interstitial O2 in a-InGaZnO with In:Ga:Zn = 10:1:1 (charge 0, as a triplet O2 molecule, with O bonded to Zn at 2.49 Å, and O bonded to no metal) was studied in r²SCAN (remark: a learned potential made the glass), where its O-O bond length equals 1.207 Å, its highest harmonic wavenumber of the defect's atoms, with the host held equals 1552 cm-1 and its mean Bader charge of that O equals -0.07 e. Within r2SCAN+rVV10//rev-vdW-DF2, CNH on Ru(0001) (remark: the same calculation in rev-vdW-DF2 missed its lab check) is found to have a formation energy (against CH4(g), NH3(g) and H2(g)) of 1.40 eV. Within LDA, Hf-substituted AlN in the rocksalt structure (cation-site occupancy: 12.5% Hf, 4.17% compensating vacancies) (unstressed, disorder represented by a single Al40Hf6N48 quasirandom cell) (remark: not checked against measurements) is found to have a lattice constant a of 4.100 Å. fluorine substituting for oxygen in amorphous InGaZnO4 with a low density of 5.53 g/cm³ (on O site, pre-defect bond distances to Ga/Zn/In = 1.81/1.92/2.13 Å) was studied in r²SCAN (remark: a learned potential made the glass; not checked against measurements; one site in one model), where its reaction energy of filling the O vacancy (negative if favourable) (from ½F2, charge 0 when empty and +1 when filled, Fermi level at the conduction band minimum) equals -4.21 eV and its reaction energy of filling the O vacancy (negative if favourable) (from ½F2, charge +2 when empty and +1 when filled, Fermi level at the conduction band minimum) equals -4.93 eV. Within r2SCAN+rVV10, cubic TaN(100) from a bare start, with 5.2 N per nm² substituted, each by 3 Cl (0.77 nm^2 surface supercell) (remark: a rebuilt layer, which a real surface needn't reach; from a provisional projection; r2SCAN+rVV10's magnetism here may be an artefact; the slab may be too thin; the starting surface has a lower form) is found to have a mean Cl-Ta ICOHP (added Cl bonded to 2 Ta, with at least one of those over 0.6 Å above it) of -3.53 eV and a mean Cl-Ta bond order ICOBI (added Cl bonded to 2 Ta, with at least one of those over 0.6 Å above it) of 0.47. Within RPBE, a 4-atom Pd cluster on Cu(111) (lowest form found, unreacted with the surface) (remark: the same calculation in r2SCAN+rVV10 missed its lab check; a larger cell may hold a lower, longer shape) is found to have a binding energy per atom against isolated adatoms (positive if bound) of 0.26 eV, an energy to detach one atom as an isolated adatom of 0.41 eV, a binding energy per atom against free atoms (positive if bound) of 2.78 eV and an energy to split into adsorbed clusters of 2 and 2 atoms of 0.54 eV. Within optB88-vdW//rev-vdW-DF2, SiHI2(ads) → SiI2(ads) + H(ads) on NiSi(111) with mixed Ni/Si termination (remark: not checked against measurements; the surface itself rearranges; a bond is so stretched that an adsorbate may be little more than its pieces) is found to have a reaction energy (each species adsorbed separately) of -0.60 eV. Within rev-vdW-DF2, cleavage of fluorine from surface-bound SiHF, with SiH and F both staying adsorbed, on tetragonal WSi2(112) terminated by silicon (remark: the surface itself rearranges) is found to have a F-Si distance in the transition state (breaking bond) of 1.72 Å, a magnitude of the transition state's imaginary frequency (rigid slab) of 26 cm-1, a net Bader charge on the adsorbate in the transition state of -0.23 e and a zero-point correction to the forward barrier of -0.02 eV.